Q: What does HSE06 give for Cd2SeTe [P3m1] (+3% biaxial strain in the (0001) plane, other dimensions held)?
A: The calculated E_gap is 0.98 eV.

Q: What does PBEsol give for NaMgHBr2 [Pmmm]?
A: The volume per atom is 20.8 Å³/atom.

Q: What does PBEsol give for tetragonal HfZrC₂ (hafnium zirconium carbide) [P4/mmm] (uniaxial strain ∥ [001]: -3.6%)?
A: The length of lattice vector a is 3.301 angstrom, the c is 4.471 angstrom, the density is 10.01 g/cm^3, the mean nearest-neighbour distance is 2.236 angstrom, the shortest Zr nearest-neighbour distance is 2.236 angstrom and the longest Zr bond length in the first coordination shell is 2.334 angstrom.

Q: What does PBEsol give for rhombohedral In₃Ga₃WO₁₂ (indium gallium tungsten oxide) [R3]?
A: The enthalpy of formation is -1.83 eV atom⁻¹.

Q: What does PET-MAD-S 1.6 (machine-learned potential) give for SrSiSb [R3] (at 1 GPa)?
A: The volume per atom is 29.3 Å³/atom.

Task: estimate the mBJ result for YNbO4 [P-4m2] (remark: doubtful).
Answer: me* 0.90 m0

Task: estimate the LDA result for HfZrTi2Si4 [Pm].
Answer: length of lattice vector a 5.083 angstrom, unit cell dimension b 3.664 angstrom, c 6.620 angstrom, density 6.435 g/cm^3, mean nearest-neighbour distance 2.500 angstrom and β angle of the conventional unit cell 90.11 degrees

Q: What does PBEsol give for orthorhombic Ba₃AlAs₃ (barium aluminum arsenide) [Cmce] (biaxial ε∥ = +4.5%, (001) plane) (remark: doubtful)?
A: The strain energy per atom is 29.50 meV/atom.